DFT results

With GGA-PBE, we obtain for the (11$\bar{2}$0) ordered Mg$_{0.5}$Cd$_{0.5}$Se surface in P3m1 (8.6 Å film) a mean distance to the nearest neighbour of 2.568 Å, a distance between the film's outermost nuclei of 6.975 Å and a shortest distance between two atoms of 2.521 Å.

Calculations on the (100) Ti$_{2}$Pt$_{2}$AlAs surface in Pmn2$_{1}$ (3.9 Å film) with GGA-PBEsol yield a mean distance to the nearest neighbour of 2.516 Å, a distance between the film's outermost nuclei of 2.957 Å and a shortest distance between two atoms of 2.421 Å.

Calculations on a 2D form of MnPtSe$_{3}$S with GGA-PBE yield a mean distance to the nearest neighbour of 2.439 Å, a height between the outermost atoms of 2.814 Å, a lattice constant a of 3.600 Å, a lattice constant b of 6.217 Å, a mean distance from S to its 3 nearest neighbours of 2.383 Å and a mean distance from Se to its 3 nearest neighbours of 2.509 Å.

With GGA-PBEsol, we obtain for the (001) Au$_{3}$Cd$_{2}$ surface in C2/m (9.5 Å film) a mean distance to the nearest neighbour of 2.757 Å, a distance between the film's outermost nuclei of 7.863 Å and a shortest distance between two atoms of 2.726 Å.

With GGA-PBEsol, we obtain for the (11-20) surface of Mg2CdZnS4 in R-3m (7.4 Å film) a mean distance to the nearest neighbour of 2.406 Å, a distance between the film's outermost nuclei of 5.869 Å and a shortest distance between two atoms of 2.268 Å.

Calculations on the (010) CrTiZrN$_{3}$ surface in Imm2 (8.8 Å film) with GGA-PBE yield a mean distance to the nearest neighbour of 2.089 Å, a distance between the film's outermost nuclei of 6.749 Å and a shortest distance between two atoms of 2.022 Å.

With r²SCAN, we obtain for the (110) HfSi$_{2}$C$_{3}$ surface in Cmc2$_{1}$ (5.0 Å film) a mean distance to the nearest neighbour of 1.875 Å, a distance between the film's outermost nuclei of 3.764 Å and a shortest distance between two atoms of 1.825 Å.

Calculations on a 2D form of MoPBr in P6$_{3}$mc (1 layer) with PBE+D3(BJ) yield a mean distance to the nearest neighbour of 2.509 Å, a height between the outermost atoms of 3.442 Å and a lattice constant a of 3.215 Å.

With GGA-PBEsol, we obtain for the (001) TiMo$_{2}$ surface in Fmmm (13.1 Å film) a mean distance to the nearest neighbour of 2.628 Å, a distance between the film's outermost nuclei of 10.81 Å and a shortest distance between two atoms of 2.617 Å.

Calculations on the (001) surface of rock-salt ZrN in Fm-3m (6.9 Å film) with GGA-PBE yield a mean distance to the nearest neighbour of 2.226 Å, a distance between the film's outermost nuclei of 4.727 Å and a shortest distance between two atoms of 2.155 Å.

Calculations on the (010) surface of TaNb3AsP3 in Cm (8.4 Å film) with GGA-PBE yield a mean distance to the nearest neighbour of 2.481 Å, a distance between the film's outermost nuclei of 7.037 Å and a shortest distance between two atoms of 2.381 Å.

With GGA-PBE, we obtain for the (11-20) surface of Ni2Cu5 in R-3m (3.8 Å film) a mean distance to the nearest neighbour of 2.428 Å, a distance between the film's outermost nuclei of 2.454 Å and a shortest distance between two atoms of 2.266 Å.

With GGA-PBEsol, we obtain for the (110) δ′-dititanium nitride surface in I4$_{1}$/amd (5.8 Å film) a mean distance to the nearest neighbour of 1.969 Å, a distance between the film's outermost nuclei of 4.287 Å and a shortest distance between two atoms of 1.905 Å.

With PBE+D3(BJ), we obtain for a 2D form of In$_{3}$Te$_{4}$ in R$\bar{3}$m (1 layer) a mean distance to the nearest neighbour of 2.935 Å, a height between the outermost atoms of 10.62 Å and a lattice constant a of 4.253 Å.

With GGA-PBEsol, we obtain for the (100) Li$_{2}$VAlO$_{4}$ surface in Pmmn (4.0 Å film) a mean distance to the nearest neighbour of 1.854 Å, a distance between the film's outermost nuclei of 2.346 Å and a shortest distance between two atoms of 1.794 Å.

With GGA-PBE, we obtain for the (100) VTaSe$_{4}$ surface in Cmmm (8.7 Å film) a mean distance to the nearest neighbour of 2.453 Å, a distance between the film's outermost nuclei of 8.176 Å and a shortest distance between two atoms of 2.385 Å.

With GGA-PBE, we obtain for the (110) surface of SnGeO4 in I41md (7.0 Å film) a mean distance to the nearest neighbour of 1.912 Å, a distance between the film's outermost nuclei of 6.719 Å and a shortest distance between two atoms of 1.834 Å.

Calculations on the (101) surface of BeTa2 in I4/mcm (5.7 Å film) with GGA-PBEsol yield a mean distance to the nearest neighbour of 2.435 Å, a distance between the film's outermost nuclei of 4.150 Å and a shortest distance between two atoms of 2.348 Å.

Calculations on the (100) surface of RbLiS in P4/nmm (13.1 Å film) with GGA-PBEsol yield a mean distance to the nearest neighbour of 2.704 Å, a distance between the film's outermost nuclei of 11.27 Å and a shortest distance between two atoms of 2.383 Å.

With GGA-PBE, we obtain for the (10$\bar{1}$1) Ni$_{6}$MoSi$_{6}$ surface in P6/mmm (7.4 Å film) a mean distance to the nearest neighbour of 2.332 Å, a distance between the film's outermost nuclei of 5.941 Å and a shortest distance between two atoms of 2.253 Å.

With GGA-PBE, we obtain for the (11$\bar{2}$0) ordered In$_{0.5}$Al$_{0.5}$Sb surface in P3m1 (9.1 Å film) a mean distance to the nearest neighbour of 2.720 Å, a distance between the film's outermost nuclei of 7.609 Å and a shortest distance between two atoms of 2.658 Å.

Calculations on the (110) surface of Co2Pd in I4/mmm (9.4 Å film) with GGA-PBE yield a mean distance to the nearest neighbour of 2.439 Å, a distance between the film's outermost nuclei of 7.766 Å and a shortest distance between two atoms of 2.318 Å.

With GGA-PBEsol, we obtain for the (100) VIr$_{3}$ surface in I4/mmm (3.8 Å film) a mean distance to the nearest neighbour of 2.441 Å, a distance between the film's outermost nuclei of 1.734 Å and a shortest distance between two atoms of 2.437 Å.

With r²SCAN, we obtain for the (110) surface of SrCaN in P2/m (12.6 Å film) a mean distance to the nearest neighbour of 2.421 Å, a distance between the film's outermost nuclei of 11.31 Å and a shortest distance between two atoms of 2.317 Å.